Simulation summary

CaZnO2 in C2/m; PBE+D3(BJ) (remark: doubtful: it includes the strain energy of another functional's geometry); formation energy -2.2 eV per atom
Sc3C2Br in P-3m1; WC; formation energy -1.0 eV per atom
Hf3SnO8 in P-4m2; PBEsol; formation energy -3.1 eV per atom
Mg4TeSeS2 in Cm; revPBE; formation energy -1.3 eV per atom
TiTaW2Mo4 in P4/mmm; LDA; formation energy -0.1 eV per atom
Mg5CdO6 in P2/m; RPBE (remark: doubtful: it includes the strain energy of another functional's geometry); formation energy -2.3 eV per atom
BiSbSe4 in Cmcm; SCAN (remark: doubtful: it includes the strain energy of another functional's geometry); formation energy 0.0 eV per atom
iridium diselenide in P-3m1; LDA; formation energy -0.3 eV per atom
ordered Hf0.25Zr0.75O2 in C2/m; PBE; formation energy -3.4 eV per atom
PdNi in R-3m; WC (remark: doubtful: it includes the strain energy of another functional's geometry); formation energy 0.1 eV per atom
HgInGaTe4 in Ama2; PBEsol; formation energy -0.2 eV per atom
MgB2SnO6 in R-3; PBE; formation energy -2.3 eV per atom